Y$_3$ScCu$_4$ in Im$\bar{3}$m, no. 229, +3% biaxial strain parallel to (001) by DFT (LDA) -> mean in-plane stress, positive in tension 4.088 GPa
ordered Al$_{0.75}$Ga$_{0.25}$Sb$_{0.5}$As$_{0.5}$ in Fmm2, no. 42, -0.8% biaxial strain parallel to (001) by MACE-MPA-0 (machine-learned potential) -> energy relative to the unstrained cell 0.795 meV/atom, mean in-plane stress, positive in tension -0.601 GPa
PbZnSe2 in P3m1 by DFT-PBEsol -> formation energy -0.43 eV/atom
ordered TaTe$_{1.5}$Se$_{0.5}$ in P3m1, no. 156 by optB88-vdW -> formation energy -0.38 eV/atom
Rb$_2$La$_2$Sb$_2$O in Imm2, no. 44 by MACE-MPA-0 (machine-learned potential) -> formation energy -1.25 eV/atom
cubic perovskite SrZrO$_3$ by rev-vdW-DF2 -> calculated smallest direct gap 3.618 eV
ZnSnS$_2$ in P4mm, no. 99, under 1 GPa by DFT (LDA) -> volume 20.0 Å³/atom
MoN in P6$_3$mc, no. 186, under 8 GPa by CHGNet 0.3.0 (machine-learned potential) -> volume 11.3 Å³/atom